First-principles data

Q: What does LDA give for the (110) SnSi3C2Ge2 surface in Fmm2 (9.8 Å thick film) (remark: doubtful: it includes the strain energy of another functional's geometry)?
A: The surface energy is 1.05 J/m².

Task: estimate the r²SCAN result for Ba3Si2GeO9 in R-3m.
Answer: reciprocal of the direction-averaged inverse hole effective mass 1.658 mₑ, arithmetic mean of the Voigt and Reuss shear moduli 89.07 GPa, VRH-averaged elastic modulus E 220.9 GPa, elastic constant C11 265.4 GPa, elastic constant C12 93.78 GPa and elastic constant C13 42.28 GPa

Q: What does LDA give for the (110) Nb4Ru5Zn surface in P4/mmm (8.9 Å thick film)?
A: The vacuum work function is 4.38 eV.

Task: estimate the GGA-PBEsol result for Si substituting for As (Si_{As}) in In6P4AsSb in P3m1 (1/4 substitution) (remark: doubtful).
Answer: ΔE_sub 1.01 eV

Q: What does WC give for Sb substituting for V in TiVO4 in Pca21 (1 in 8) (remark: doubtful: the cells may differ in a second way, such as a distortion that only some of them made, so their differences needn't come from the stated change)?
A: The calculated max. energy gap near E_F is 1.683 eV and the calculated gap between the highest occupied and lowest unoccupied levels is 0.000 eV.

Q: What does r²SCAN give for the (110) Mn4FePtNi4 surface in P4/m (14.1 Å thick film)?
A: The surface energy is 1.94 J/m².

Task: estimate the HISS result for neutral antisite Cr on the Te sublattice (Cr_{Te}) (site 1 of 2) in CsCrTe2 in R3m (cell size N_atoms = 28) (remark: doubtful).
Answer: calculated max. energy gap near E_F 0.613 eV

Q: What does r²SCAN give for Re substituting for Pd (Re_{Pd}) in orthorhombic palladium diselenide (1/8 substitution)?
A: The a is 6.204 Å, the length of lattice vector b is 6.204 Å, the c-axis length is 6.204 Å, the doped-site bond distance d_avg, averaged over the 6 nearest neighbours is 2.489 Å and the change in average atomic volume is -1.527 %.

Q: What does GGA-PBEsol give for IrCoNi2Al4 in R-3m?
A: The N(E) within ~0.4 eV of E_F is 0.543 states/eV per atom, the degree of spin polarisation around E_F is -6.52 % and the largest local magnetic moment (spin contribution) is 0.370 μB.

Task: estimate the r²SCAN result for Pd substituting for Ni (Pd_{Ni}) in Ti2NiB2 in P4/mbm (1/8 substitution).
Answer: a 5.536 Å, c-axis length 3.415 Å, doped-site bond distance d_avg, averaged over the 4 nearest neighbours 2.278 Å and change in average atomic volume 1.164 %

Task: estimate the r²SCAN result for Pb substituting for Pt (Pb_{Pt}) in Ca2PtNiN in P4/mmm (1/6 substitution).
Answer: N(E) within ~0.4 eV of E_F 0.461 states/eV per atom

Q: What does HSE give for a (110) slab of ruthenium monoboride (RuB) in I41md (4.0 Å thick film)?
A: The calculated min. direct gap is 0.242 eV.

Task: estimate the r²SCAN+D3(BJ) result for a neutral In vacancy in Ti3In in Fm-3m (32-atom cell) (remark: doubtful: the run may have ended in a false, metastable or unconverged electronic or spin state).
Answer: N(E) within ~0.4 eV of E_F 0.847 states/eV per atom, degree of spin polarisation around E_F -7.73 %, total spin moment m_s of the cell 31.21 μB and largest local magnetic moment (spin contribution) 1.659 μB

Task: estimate the r²SCAN result for neutral antisite Ni on the Cu sublattice (Ni_{Cu}) in Pd6NiCu in P4/mmm (cell size N_atoms = 32).
Answer: mean outward displacement of first-shell atoms from the defect site -0.006 Å

Q: What does GGA-PBEsol give for a neutral Ca vacancy (V_{Ca}) in CaMg11Pd in C2/m (cell size N_atoms = 52)?
A: The N(E) within ~0.4 eV of E_F is 0.481 states/eV per atom.

Task: estimate the GGA-PBEsol result for the neutral Sb self-interstitial (Sb_{i}) in In5GaP4Sb2 in Cm (36-atom cell, chemical potentials of the pure elements).
Answer: E_form 2.11 eV

Q: What does HSE give for the (010) In3Al2NP4 surface in Cm (3.9 Å thick film)?
A: The calculated energy gap is 2.94 eV.

Q: What does GGA-PBEsol give for the (110) Ta2Mo3 surface in P4/mmm (9.0 Å thick film)?
A: The vacuum work function is 4.63 eV.

Q: What does LDA give for YAgS2 in P212121 (remark: doubtful: it includes the strain energy of another functional's geometry)?
A: The E_form is -1.42 eV atom⁻¹.

Task: estimate the AM05 result for the (001) CaMgIn surface in Pnma (13.1 Å thick film) (remark: doubtful: it includes the strain energy of another functional's geometry).
Answer: surface energy 0.89 J/m²

Q: What does GGA-PBEsol give for Ga substituting for Si (Ga_{Si}) (next to 6 Hf and 2 Si) in ZrSi2-type hafnium disilicide (with 5% gallium)?
A: The N(E) within ~0.4 eV of E_F is 0.228 states/eV per atom.

Task: estimate the r²SCAN+SOC result for a neutral Ar interstitial defect (Ar_{i}) in Mg3Sc4Ru in P4/mmm (cell size N_atoms = 32).
Answer: N(E) within ~0.4 eV of E_F 0.712 states/eV per atom

Task: estimate the HSE result for a sheet of TlBr in Cmcm (4 layers).
Answer: EA 2.59 eV

Task: estimate the r²SCAN+D3(BJ)-ATM result for O substituting for S (O_{S}) (site 4 of 4) in Sc5S7 in C2/m (1/21 substitution).
Answer: ΔE_sub -1.18 eV